Task: estimate the DD-PBE0 on HSE06 geometries result for a Zr-on-Y substitution complexed with interstitial O in C-type yttrium(III) oxide (charge 0, spin 1/2, on the Y site with 6 O at a mean 2.28 Å, about C1 symmetry, nucleus: O with 1 O at 2.17 Å, 1 Zr at 2.20 Å and 3 Y at 2.27 to 2.48 Å, 2.17 Å from the atom with the most spin) (remark: this charge is never the stable one).
Answer: isotropic ¹⁷O hyperfine constant A$_{iso}$ -71.6 MHz, anisotropic ¹⁷O hyperfine coupling constant b (A∥ = a + 2b) -55.4 MHz, quadrupolar coupling constant χ of oxygen-17 -4.97 MHz and local spin population from Voronoi analysis 0.342 electrons

Q: What does LDA give for a bilayer of PtSSe (Se-Pt-S from the bottom) on ZrS2 sliding from AbC AbC to AbC BcA stacking (sites lettered from the bottom, anions in capitals, strained to a common lattice) (remark: not checked against measurements)?
A: The theoretical interlayer shear strength, sliding out of AbC AbC stacking is 774 MPa.

Q: What does ωB97M-V//ωB97X-D3(BJ) give for the gas-phase ion-pair formation e⁻ + Ge(NMe2)4 → Ge(NMe2)3⁻ + NMe2⁺ (rearranged) + e⁻ (remark: not checked against measurements)?
A: The thermochemical reaction threshold ΔE(0 K) is 7.02 eV.

Task: estimate the HSE result for a La-on-Hf substitution complexed with a N-on-O substitution in ordered Hf$_{0.5}$Zr$_{0.5}$O$_{2}$ (Pc) (polar orthorhombic phase, Hf and Zr in alternate (001) planes, charge +1, spin 1/2, on the O site with 2 Hf and 2 Zr at a mean 2.19 Å, about C1 symmetry, nucleus: N with 1 O at 1.36 Å, 1 Hf at 2.15 Å, 1 Zr at 2.15 Å and 1 La at 2.64 Å, part of the defect and with the most spin) (remark: this charge is never the stable one).
Answer: site-projected net spin of p character (PAW sphere) 0.448 electrons

Q: What does HSE give for a B-on-Si substitution complexed with a C-on-N substitution in beta-trisilicon tetranitride (P6$_{3}$/m) (3-fold Si-coordinated N site, mean distance 1.73 Å, total magnetic moment 1 μB for q = +1 and 0 μB for q = 0) (remark: from an extrapolated curve; such barriers missed their lab check, and real ones can be far lower)?
A: The classical hole capture barrier at charge 0 from the configuration coordinate diagram is 0.13 eV and the activation barrier for capture of a hole at charge 0, Marcus model is 0.04 eV.

Task: estimate the ωB97X-D3(BJ) result for gaseous ZrCl3(hmds) (name: (bis(trimethylsilyl)amido)trichlorozirconium).
Answer: θ$_{max}$(Cl–Zr–N) 114 degrees

Q: What does B3LYP-D4/C-PCM with 12 explicit outer waters give for Cu(C$_{2}$H$_{3}$O$_{2}$)$_{3}$²⁻ (aq) (T-shaped, singlet, ligand bound by 3 carboxyl O; ligand, in any protonation state: acetate)?
A: The ⟨r(Cu–O_carboxyl)⟩ is 2.082 Å, the total number of HBs donated to the outer solvating waters is 0.00 and the hydrogen-bond number N$_{HB}$ (donor: outer waters, acceptor: solute) is 10.

Q: What does HSE06-D3(BJ)//r2SCAN+rVV10 with a ωB97M-V cluster correction give for the etch step (*Ge)2GeF2 + H2O(g) → (*Ge)GeF2(OH) + *GeH (H2O breaking the Ge-Ge back bond; once the site has reacted with 1 HF) on Ge(111) surface with each topmost Ge atom bonded to one H atom (1.25 nm² surface cell) (remark: not checked against measurements)?
A: The E$_{ads}$ = E(surface + reactant) − E(surface) − E(reactant) is -0.33 eV and the energy of reaction (infinitely separated reactants to product) is 0.15 eV.

Task: estimate the r2SCAN+rVV10 result for the band of the symmetric C-H stretch of CH3 bonded to C (one mode per cell) at the reacting site after the step Hf-O-H* + ZnEt2 → Hf-O-ZnEt* + C2H6 (earlier: HfCl4 binds at O-H and loses Cl as HCl, then H2O replaces the grafted group's Cl with OH, releasing HCl (three times)) on OH-terminated α-cristobalite SiO$_{2}$(101) with 4.9 single Si-OH groups per nm² (cell area 1.6 nm²) (remark: such values missed their lab check in r2SCAN+rVV10; the product may have lower forms).
Answer: harmonic normal-mode frequency 2981 cm^-1, anharmonic frequency (Morse estimate) 2847 cm^-1 and vibrational wavenumber in the harmonic approximation with hydrogen exchanged for deuterium 2147 cm^-1

Task: estimate the DD-r2SCAN result for a Mo-on-Sn substitution in rutile stannic oxide (P4$_{2}$/mnm) (spin magnetic moments of 0 and 1 μB in charge states +2 and +1, respectively) (remark: such values missed their lab check).
Answer: vertical optical emission energy, conduction band to defect, charge +2 before capture 1.45 eV, vertical optical ionization energy, electron to the conduction band, initial charge state +1 3.32 eV, classical (Franck-Condon) emission energy for radiative hole capture at charge +1 0.67 eV and vertical optical transition energy for hole ionization at q = +2 2.53 eV

Task: estimate the r²SCAN result for a C-on-S substitution complexed with a C-on-S substitution in 2H-molybdenum(IV) sulfide (2H polytype, at the measured lattice, charge -1, D3h symmetry, local vibrational mode: the 5th highest of 5, mostly of atoms other than the defect's C and C, in a phonon gap) (remark: its lab check passed, but had no case like this).
Answer: mode frequency (harmonic) 261 cm^-1 and harmonic frequency with both ¹²C atoms of the defect replaced by ¹³C 261 cm^-1

Task: estimate the rev-vdW-DF2 with HSE06 band edges result for a Zn-on-Ga substitution in cubic ordered Ga$_{0.75}$Al$_{0.25}$P (P$\bar{4}$3m) (atomically ordered alloy, each species in equilibrium with its pure elemental phase) (remark: not checked against measurements).
Answer: defect formation energy at mid-gap 0.33 eV and equilibrium charge state for a mid-gap Fermi level -1 e

Q: What does r2SCAN on HSE06 geometries give for a Re-on-Si substitution in 4H-carborundum (4H polytype, charge +2, spin 1/2, on the quasi-cubic site of Si, about C1 symmetry, nucleus: C with 3 Si at 1.92 to 1.96 Å and 1 Re at 1.95 Å, 1.95 Å from the atom with the most spin)?
A: The local spin population from Voronoi analysis is 0.027 electrons.

Task: estimate the DD-RSH-CAM + a hydrogenic model with r2SCAN's band mass result for interstitial Na in GaAl3P4 (P-43m) (an ordered alloy) (remark: a lower state may be missing; this method missed its lab check).
Answer: (+1/0) CTL above the VBM 2.31 eV and (+1/0) CTL below the CBM 0.15 eV

Q: What does r2SCAN on r2SCAN+rVV10 geometries give for the reaction Si-O + NH3 → Si-NH2 + H-O of one molecule with one Si-O bond in ZrSiO$_{4}$ glass (one site selected for a low-lying product, d(Si–O) = 1.68 Å, attacked Si with 4 O neighbors, leaving O with 1 Si and 2 Zr, ∠ at O = 101° and 129° from this bond) (remark: not checked against measurements; a learned potential made the glass; other bonds change too; the search is unsure in glasses with a metal)?
A: The reactant complex energy with respect to the isolated molecule and the empty glass is -0.95 eV.

Task: estimate the r2SCAN on HSE06 geometries result for a Ca-on-Ga substitution complexed with a Li interstitial defect in monoclinic gallia (net charge +1, electron spin 1/2, host Ga site with 6 bonds to O averaging 2.00 Å, symmetry close to C1).
Answer: total spin population on the Ca atoms 0.00 electrons, total spin population on the Ga atoms -0.02 electrons, total spin population on the Li atoms 0.00 electrons and total spin population on the O atoms 1.02 electrons

Q: What does transition-state theory on r2SCAN+rVV10 give for the etch step (*Si)2(*SiH)Si(NH2) + HCl(g) → (*Si)2SiCl(NH2) + *SiH2 (HCl breaking the Si-Si dimer bond) on hydrogen-passivated Si(100)-2×1 surface with one hydrogen atom on each dimer atom (1.18 nm² surface cell) (remark: this method missed its lab check on barriers; a higher saddle may lie on the way; a proton is already shared or passed in the adsorbed state)?
A: The log10 of the rate constant in s⁻¹ for passage from the adsorbed state through the TS at 25 °C is -7.6, the log10 of the rate constant in s⁻¹ for passage from the adsorbed state through the TS at 250 °C is 1.5 and the log10 of the rate constant in s⁻¹ for passage from the adsorbed state through the TS at 600 °C is 6.4.

Task: estimate the r²SCAN result for an Al-on-Ga substitution complexed with a Sn-on-Ga substitution in wurtzite gallium(III) nitride (net charge +1 e).
Answer: QTAIM charge of a single N atom 1.1 Å away from the defect centre -1.77 e, QTAIM charge of a single N atom 2.4 Å away from the defect centre -1.81 e, QTAIM charge of a single N atom 2.5 Å away from the defect centre -1.80 e, average partial charge from Bader analysis of 2 nitrogen atoms 2.6 Å away from the defect center -1.60 e, average partial charge from Bader analysis of 3 gallium atoms 2.8 Å away from the defect center 1.62 e and QTAIM charge of a single N atom 3.3 Å away from the defect centre -1.81 e

Task: estimate the optB86b-vdW result for a CdI$_{2}$-type PbBr$_{2}$ bilayer with antiparallel AbC AcB stacking (anion positions in capital letters, lowest atomic plane first) (remark: not checked against measurements).
Answer: energy of the valence band top measured from the vacuum level above -7.075 eV and conduction band edge with respect to the vacuum level above the slab -4.361 eV

Task: estimate the PBE0-D3(BJ)/SMD//B3LYP-D4 result for HOAc-aided hydrolytic cleavage of Si-O in Si(OSiH$_{3}$)$_{2}$F-OSiH$_{3}$ in water, Si(OSiH$_{3}$)$_{2}$F-OSiH$_{3}$ being a cluster model of SiO$_{2}$ (3 additional explicit water molecules, 1 M etchant, associative mechanism) (remark: this method missed its lab check).
Answer: complexation free energy at 25 °C (reactant complex minus separated reactants) 32.0 kJ/mol, relative Gibbs energy of TS1 (Si-O formation, 25 °C, separated reactants taken as zero) 54.4 kJ/mol, ΔG of the adduct intermediate with respect to the separate reactants at 25 °C 43.0 kJ/mol, G$_{rel}$ of the second TS (Si–O bond rupture with 2 H transfers, 25 °C, isolated reactants = 0) 61.8 kJ/mol and ΔG of the product complex vs. separated reactants (25 °C) 32.0 kJ/mol

Q: What does GGA-PBEsol give for a single In adatom at a close-packed step of Au(100) (remark: the same calculation in r2SCAN+rVV10 missed its lab check on barriers)?
A: The terrace hopping barrier, upper terrace is 0.470 eV, the step-edge diffusion barrier (hopping along the step's foot) is 0.321 eV, the E$_{a}$ for step descent by hopping (initial state at the upper step edge) is 0.540 eV, the excess energy of the hop-down transition state over the terrace-hop transition state is 0.109 eV, the E$_{a}$ for step descent by exchange (initial state at the upper step edge) is 0.520 eV and the Ehrlich–Schwoebel barrier for exchange (step-descent saddle energy minus terrace saddle energy) is 0.090 eV.

Task: estimate the r2SCAN+rVV10 result for the short-circuited TiN(111)/Pca2_1-Hf$_{0.5}$Zr$_{0.5}$O$_{2}$(001)/TiN(111) heterostructure with each electrode terminated by its Ti plane (8 cation planes thick, ordered alloy, rock-salt TiN strained to fit the film, single domain, polarization counted from cubic fluorite, with Ga in place of all the outermost cations and 1/2 O removed for each outermost cation at its top interface, polarized away from the top interface, planes counted from the interface that the polarization points away from) (remark: not checked against measurements; an interface reacted; the film became distorted at an interface).
Answer: local density of states at the Fermi energy in cation plane 1 0.060 per eV per cation, local density of states at the Fermi energy in cation plane 2 0.0090 per eV per cation, local density of states at the Fermi energy in cation plane 3 0.00095 per eV per cation, local density of states at the Fermi energy in cation plane 4 8.2e-05 per eV per cation, local density of states at the Fermi energy in cation plane 5 0.00032 per eV per cation and local density of states at the Fermi energy in cation plane 6 0.0057 per eV per cation

Task: estimate the r2SCAN+rVV10 result for the band of the O-H stretch of OH bonded to Hf and Zr (one mode per cell) at the reacting site after the step O-HfCl3* + H2O → O-HfCl2(OH)* + HCl (earlier: HfCl4 binds at O-H and loses Cl as HCl) on hydroxylated m-ZrO$_{2}$($\bar{1}$11) surface at a bridging OH coverage of 4.5 nm⁻² (cell area 1.3 nm²) (remark: not checked against measurements; the product may have lower forms).
Answer: IR intensity per cell with the field normal to the surface 1.9 km/mol

Q: What does PBEsol on HSE06 geometries give for a W-on-Hf substitution complexed with interstitial O in monoclinic hafnium dioxide (P2$_{1}$/c) (charge +1, spin 1/2, about C1 symmetry, nucleus: O with 3 Hf at 2.05 to 2.11 Å, 4.35 Å from the atom with the most spin) (remark: this charge is never the stable one)?
A: The isotropic ¹⁷O hyperfine constant A$_{iso}$ is -5.14 MHz, the anisotropic ¹⁷O hyperfine coupling constant b (A∥ = a + 2b) is -4.24 MHz and the local spin population from Voronoi analysis is 0.026 electrons.